DFT results

compound & symmetry & system & functional & result \\
\hline
Co3Ni7 & C2/m & - & r²SCAN & crystal density 9.21 g/cc; E_compound − E_competing phases 18 meV/atom; E_coh 4.67 eV atom⁻¹; DOS(EF) 0.89 per eV per atom \\
AlTi3B6O16 & Cm & - & r2SCAN+U & crystal density 3.90 g/cc \\
Ta9W & Cmmm & - & r²SCAN & B0 210 GPa \\
LaFe3IrSb12 & R-3 & temperature: 300, mass of: La, mass: 200.0 & Boltzmann equation in r2SCAN, with La's mass set to 200 & off-diagonal share of the phonon thermal conductivity at 300 K from r2SCAN Boltzmann transport with one atomic species assigned a different mass 5.00 %; four-phonon scattering fraction for heat-carrying modes at 300 K from the Boltzmann transport equation with r2SCAN and an altered atomic mass for one element 7.0 %; Λ50 at 300 K (phonon BTE, r2SCAN, mass of one element changed) 29.9 nm; lattice thermal conductivity along the a axis at 300 K from the Boltzmann transport equation in r2SCAN with the atomic mass of one element changed 2.89 W m⁻¹ K⁻¹; r2SCAN lattice thermal conductivity κ_lat in the b direction at 300 K from the Boltzmann transport equation with one element's mass altered 2.89 W m⁻¹ K⁻¹; κL along c at 300 K (r2SCAN BTE, mass of one atomic species changed) 2.98 W m⁻¹ K⁻¹ \\
WMoSe4 & P-6m2 & carriers: holes & PBEsol, with HSE06's band energies & percentage of hole resistivity due to acoustic phonon scattering (rounded to the nearest 5%) 5 %; valence-band DOS mass m*_DOS based on HSE06 band energies 0.73 mₑ \\
Pb2ZnCoGe2O8 & P3 & - & r2SCAN+U & calculated direct band gap 3.18 eV \\
CuGaAl & F-43m & - & r²SCAN & average volume per atom 15.6 A^3/atom \\
SrMgMo4O14 & P-1 & - & r²SCAN & crystal density 3.87 g/cc; E_compound − E_competing phases 48 meV/atom; E_coh 5.65 eV atom⁻¹ \\